First-principles data

amorphous InGaZnO4 (a-InGaZnO4), Zn atom (bonded to 5 O; 3.15 Å from the defect) at an O vacancy (charge 0; the missing O was bonded to 2 Ga and 1 Zn; nearest metals Ga at 1.6 Å, Zn at 1.6 Å, Ga at 1.7 Å, Zn at 3.1 Å and In at 3.3 Å) | DFT (r2SCAN) (remark: not checked against measurements; a learned potential made the glass; with the core hole its sign may differ) | initial-state Zn 1s binding-energy shift (relative to its element's mean in the defect-free film) 0.10 eV | initial-state Zn 1s binding-energy shift (relative to the same atom without the defect) 0.26 eV